First-principles data

Within r²SCAN+rVV10, the etch step (*O)SiF3 + HF(g) → *OH + SiF4(g) (HF breaking the last Si-O back bond; once the site has reacted with 1 HF) on amorphous SiO2 with 4.1 OH per nm² (at a site where one Si atom starts bonded to F at 1.56, F at 1.57, F at 1.57, O at 1.59 Å, 1.45 nm² cell) (remark: one patch of a glass that a learned potential made; one site of one small amorphous model; the saddle covers only part of the step; the surface is metastable, as it has a lower form) is found to have a Bader charge of the reacting O at the TS of -1.59 e, a Bader charge of the reacting Si at the TS of 3.39 e, a Bader charge of the reacting F at the TS of -0.79 e and a Bader charge of the reacting H at the TS of 0.69 e.